Simulation summary

Al3Nb (I4/mmm), 0.2 at.% excess Nb, D022 structure; RPBE + transition-state theory with r2SCAN vibrations (remark: the same calculation in r2SCAN missed its lab check on diffusion in compounds; leaves out a mechanism that could be faster; a lower path may exist); in-plane (basal) diffusion activation energy Q of Nb at 300 °C (net atomic transport, not tracer) 2.32 eV; log10[D_Nb (cm² s⁻¹)] for net mass transport, not tracer diffusion, at 100 °C, ⊥ c -35.5; log10[D_Nb (cm² s⁻¹)] for net mass transport, not tracer diffusion, at 300 °C, ⊥ c -24.5; log10[D_Nb (cm² s⁻¹)] for net mass transport, not tracer diffusion, at 400 °C, ⊥ c -21.5
NbSi2 (niobium disilicide) (P6222, hexagonal), no deviation from stoichiometry; r2SCAN + transition-state theory with r2SCAN vibrations (remark: this method missed its lab check on diffusion in compounds; a lower path may exist); in-plane (basal) diffusion activation energy Q of Nb at 300 °C (net atomic transport, not tracer) 6.75 eV; log10[D_Nb (cm² s⁻¹)] for net mass transport, not tracer diffusion, at 100 °C, ⊥ c -90.8; log10[D_Nb (cm² s⁻¹)] for net mass transport, not tracer diffusion, at 300 °C, ⊥ c -59.0; log10[D_Nb (cm² s⁻¹)] for net mass transport, not tracer diffusion, at 400 °C, ⊥ c -50.2; basal-plane Arrhenius prefactor of the net-transport diffusivity of Nb, not tracer 2 cm²/s; activation volume for net-transport (non-tracer) diffusion of Nb in the basal plane 1.16 atomic volumes